Cu substituting for Si at the coincidence NiSi2–TiN interface (Si-terminated NiSi2(111), Ti-terminated TiN(111)), solute occupying the most open Si site, one per 0.88 nm², surface cells matched 7:12, rotated by 10.9°, TiN strained -2.8% and -2.8%
functional: DFT (r2SCAN)
remark: not checked against measurements; an idealized interface, with no sites tried inside the TiN
segregation energy from a substitutional site in bulk NiSi2 (negative if bound): 2.00 eV

substitutional Ru on the Ni sublattice at the Σ5 (210)/[001] STGB in fluorite NiSi2, Γ = 1/1.30 atoms/nm²
functional: DFT (r2SCAN)
remark: not checked against measurements
segregation energy from a substitutional site in bulk NiSi2 (negative if bound) (most stable site): -0.33 eV

NiSi2(111)/α-quartz SiO2(0001) coincidence interface with Si and O terminations respectively, As on a Si site, solute occupying the most open Si site, one per 0.88 nm², surface cells matched 7:4, rotated by 19.1°, SiO2 strained 2.4% and 2.4%
functional: DFT (r2SCAN)
remark: not checked against measurements; an idealized interface, with no sites tried inside the SiO2; the partner has distorted
segregation energy from a substitutional site in bulk NiSi2 (negative if bound): -1.20 eV